DFT results

SOGGA predicts that kesterite SnZnAg<sub>2</sub>Te<sub>4</sub> (ε<sub>biax</sub> = +2.25% in the (001) plane) has a calculated VBM–CBM gap of 0.00 eV.